GeMoSi₅W₂ (P1) by r2SCAN+SOC → DOS within ~0.4 eV of E_F 0.112 states/eV per atom
NbMoCo4 (F-43m), Zr substituting for Nb, 1 in 4 by DFT (PBEsol) → DOS within ~0.4 eV of E_F 1.643 states/eV per atom, near-E_F spin polarization -0.47 %, net spin magnetization integrated over the cell 0.402 μ_B, largest atomic spin magnetic moment 0.027 μ_B
shandite Rh₃S₂Sn₂ (R-3m), iron replacing rhodium, 16.7% Fe by DFT (PBEsol) (remark: doubtful) → DOS within ~0.4 eV of E_F 0.462 states/eV per atom
ordered TiSe₁.₅Te₀.₅ (P3m1), iodine replacing selenium (site 3 of 3), 1 in 12 by DFT (LDA) (remark: doubtful) → DOS within ~0.4 eV of E_F 0.635 states/eV per atom
Ge₂Ir₂NiPdSi₂ (Pm) by DFT (PBEsol) → DOS within ~0.4 eV of E_F 0.274 states/eV per atom, alloy formation enthalpy from the Pm parent compounds Ir₂PdNiSi₄ and Ir₂PdNiGe₄ 39.15 meV per atom
Al₂C₃N₃Ti₈ (P3m1) by DFT (PBEsol) → DOS within ~0.4 eV of E_F 0.437 states/eV per atom
CuO (P63mc) by revPBE+D3(BJ) → DOS within ~0.4 eV of E_F 1.054 states/eV per atom
ordered Co₂Hf₀.₅Zr₀.₅Si₂ (P4/mmm), germanium replacing silicon (site 2 of 2), 25% Ge by SCAN → DOS within ~0.4 eV of E_F 0.488 states/eV per atom
InLuPd (P31m), neutral palladium-on-lutetium antisite defect, 27-atom cell by DFT (r2SCAN) → DOS within ~0.4 eV of E_F 0.534 states/eV per atom
TaWMoP3 (Cm), C substituting for P (next to 1 Mo, 3 Ta and 2 W), 5.56% C by vdW-DF-C09 → DOS within ~0.4 eV of E_F 0.427 states/eV per atom
BeNi₂Ti (P4/mmm) by revPBE → DOS within ~0.4 eV of E_F 0.687 states/eV per atom
fluorite-type CoSi2 (Fm-3m), Ge substituting for Si, 1 in 16 by r2SCAN+SOC → DOS within ~0.4 eV of E_F 0.331 states/eV per atom
CdPbSnTe₃ (P3m1), neutral tin-on-tellurium antisite defect (next to 3 Pb and 3 Sn), 24-atom cell by rev-vdW-DF2 → DOS within ~0.4 eV of E_F 0.333 states/eV per atom
Ag₂Au (P-3m1), indium replacing silver, 25% In by LDA+SOC → DOS within ~0.4 eV of E_F 0.304 states/eV per atom
RhRu₉ (P-6m2), palladium replacing ruthenium (site 4 of 5), 11.1% Pd by DFT (r2SCAN) → DOS within ~0.4 eV of E_F 0.913 states/eV per atom
As₃BIn₂ (P3m1), tin replacing boron, under +3% of biaxial strain in the (0001) plane (on the ordered crystal's own axes), 1 in 4 by RPBE+D3 (remark: doubtful: the cells may differ in a second way, such as a distortion that only some of them made, so their differences needn't come from the stated change) → DOS within ~0.4 eV of E_F 0.122 states/eV per atom